First-principles data

| formula | space group | method | field gradient Vzz (Ca) [×10²¹ V/m²] | field gradient's asymmetry (Ca) | quadrupole coupling size (Ca) [MHz] | highest NQR line (Ca) [MHz] |
|---|---|---|---|---|---|---|
| CaBi2O4 (calcium bismuth oxide) | Pnma | r²SCAN | -2.78 | 0.95 | 2.74 | 0.531 |